Computed values

Compound	Symmetry	Case	Method	Remark	Result
clean 2×1-reconstructed Ge(001) surface	-	band of the twist of BH2 bonded to two Ge (one mode per cell) at the reacting site after the step BH3(g) → BH2* + H* (at the two atoms of one dimer (bare Ge and bare Ge)), slab model with a cell area of 2.6 nm²	r2SCAN+rVV10	other bonds also changed, which the equation doesn't show; the product may have lower forms	harmonic vibrational frequency 678 cm⁻¹; harmonic frequency of the deuterated isotopologue (D replacing H) 486 cm⁻¹
amorphous indium-gallium oxide (2:1 In:Ga)	-	O atom (bonded to 3 In; 2.07 Å from the defect) at an O vacancy holding two H (charge +2; as one H on metal and a hydroxyl; the missing O was bonded to 4 In; nearest metals In at 2.1 Å, In at 2.2 Å, In at 2.5 Å, In at 2.6 Å and Ga at 3.6 Å)	HSE06 on r2SCAN geometries	such values missed their lab check; a learned potential made the glass	NQCC C_Q for ¹⁷O 6.19 MHz
thermal atomic layer deposition of Ni on Ni(111) from NiCl2 and CH3OH, with NiCl2 dosed first	-	doses: 10 Pa for 2 s then 100 Pa for 10 s, with 5 s purges	a mean-field microkinetic model on r2SCAN+rVV10//rev-vdW-DF2 (worse than guessing on published processes)	this model missed its lab check; growth may be false or begin too cold, as the functionals may put it too far downhill; no growth of Ni	net Ni GPC at 400 °C 0.036 atoms/nm²
fluorinated monoclinic HfO2(001), with 7.6 bridging F per nm²	-	N atom (bonded to 2 C and Hf, and to Hf of the surface; one of 2 alike) of intact adsorbed HfCp(NMe2)3, coverage 0.95 per nm²	PBEsol ΔSCF on r2SCAN+rVV10 geometries	its lab check passed, but had no case like this; one of several forms of this termination; the surface is metastable, as it has a lower form	binding energy E_b of the nitrogen 1s level with respect to the vacuum level of the surface without adsorbates (calibrated to one measured line) 403.58 eV
Si(100)-(2×1), with one H on each dimer atom	-	etch step (*Si)2(*SiH)SiH + H2O2(g) → (*Si)(*SiH)SiH(OH) + *Si(OH) (H2O2 breaking the Si-Si back bond; doped with P; P in place of a subsurface Si, two bonds from the site), 1.18 nm² cell	r2SCAN+rVV10	not checked against measurements; a state is metallic, and so sensitive to the k-mesh	E_ads of the reactant (negative if bound) -0.33 eV
atomic Cl adsorbate on the Al termination of Al3Ta(110) after preadsorption of C to an areal density of 9.3 atoms/nm²	-	periodic surface cell of 1.4 square nanometres	rev-vdW-DF2	this method missed its lab check on clean surfaces; the surface itself rearranges; the layer rearranges into a lower form than its reference; the layer has a lower arrangement that the search missed; the search may have missed a lower arrangement of the layer; may include a further rebuilding of the surface	adsorption energy E_ads (negative = bound) -4.66 eV
Si3N4	-	silicon recoil atom, β-Si3N4-type, 4 N neighbours, 182-atom cell, 0 K, knock-on launched along four-index [-0.54 0.06 0.49 -1], 34° off the nearest bond, miss distance 0.3 Å to the Si atom 3.0 Å ahead, single run at 97.2 eV recoil energy	r2SCAN molecular dynamics	-	E_kin of the PKA at 36.7 fs 3.68 eV; E_kin of the PKA at 55.52 fs 0.15 eV; E_kin of the PKA at 82.2 fs 0.76 eV; E_kin of the PKA at 123.4 fs 1.10 eV; E_kin of the PKA at 184.29 fs 0.50 eV; E_kin of the PKA at 275.06 fs 0.80 eV
Si2CN4	Aea2, #41	vanadium atom occupying a C lattice site	r²SCAN	-	d_NN(V–N) at q = -2 1.74 Å; distance of the V atom from the lattice site, charge -2 1.18 Å; d_NN(V–N) at q = -3 1.71 Å; distance of the V atom from the lattice site, charge -3 1.30 Å
amorphous indium-zinc oxide (1:3 In:Zn)	-	Zn atom (bonded to 4 O; 2.98 Å from the defect) at an O vacancy (charge 0; the missing O was bonded to 2 In and 2 Zn; nearest metals In at 1.5 Å, In at 2.0 Å, Zn at 2.5 Å, Zn at 2.9 Å and Zn at 3.0 Å)	LAK on r2SCAN geometries	such values missed their lab check; a learned potential made the glass; includes a lasting rearrangement of the glass	⁶⁷Zn quadrupolar coupling constant C_Q 25.1 MHz
α-cristobalite SiO2(101) with 4.9 single silanols per nm²	-	reaction O-SiCl3* + H2O + pyridine → O-SiCl2(OH)* + pyridine·HCl (co-reactant's ligand exchange; following O-H* + SiCl4 → O-SiCl3* + HCl; the grafted Si is bonded to one O of the surface), 1.63 nm² cell	r2SCAN+rVV10	-	difference in surface-normal dipole per cell, reacted surface without any gaseous product minus the step's starting surface (positive towards the vacuum) 0.39 e Å
wet chemical oxidation of the Ge-Si bond in SiGe (cluster model Ge(SiH3)(OH)2-SiH3) by aqueous H2O2	-	no further explicit waters, etchant at 1 mol/L, an alternative to the lowest path found, multistep oxidation	r2SCAN-D4/SMD//B3LYP-D4	this method missed its lab check; ωB97M-V's barriers for Ge and SiGe are far above those from measured etch rates	Gibbs energy of activation at 25 °C taken as the largest increase from the reactants or any preceding minimum 110.7 kJ mol⁻¹
the reaction Ta(NH3)Cp(CO)3* → TaCp(CO)3* + NH3* on N-terminated ε-TaN(10-11)	-	-	rev-vdW-DF2	-	Ta-N bond length in the transition state (breaking bond) 3.06 Å; ν‡ (magnitude of the imaginary frequency, fixed slab) 128 cm⁻¹; net charge on the adsorbate at the saddle point (Bader partitioning) -3.07 e; ZPE(TS) − ZPE(reactant state) -0.03 eV